{"formula": "AcCdSbSe", "sg": "Pmmn", "case": "(102) surface", "xc": "r²SCAN+rVV10", "work function Φ [eV]": 4.1}
{"formula": "CsZr2As2N", "sg": "I4/mmm", "xc": "HSE06 hybrid DFT", "calculated direct band gap [eV]": 0.32, "calculated band gap with SOC [eV]": 0.19}